First-principles data

Q: What does HSE06 give for the Cl_O–N_O center in monoclinic ZrO2 (charge +3, spin 1/2, on the O site with 3 Zr at a mean 2.09 Å and the O site with 3 Zr at a mean 2.09 Å, about C1 symmetry, nucleus: Zr with 7 O at 2.07 to 2.29 Å, 3.02 Å from the atom with the most spin) (remark: the isotropic part is numerically unsure by about 3 MHz; the isotropic part lacks core polarization)?
A: The isotropic ⁹¹Zr hyperfine coupling a is -10.9 MHz.

Q: What does r2SCAN on HSE06 geometries give for the Ti_Hf–Y_Zr center in HfZrO4 in Pc, monoclinic (polar orthorhombic phase, Hf and Zr in alternate (001) planes, charge 0, spin 1/2, about C1 symmetry, nucleus: Zr with 7 O at 1.98 to 2.29 Å, 3.15 Å from the atom with the most spin) (remark: hardly checked against measurements for such a metal; a lower, rearranged state exists; the isotropic part is numerically unsure by about 3 MHz; the isotropic part lacks core polarization; in a test radical the isotropic part was over 25% off the all-electron value)?
A: The isotropic ⁹¹Zr hyperfine coupling a is 3.16 MHz.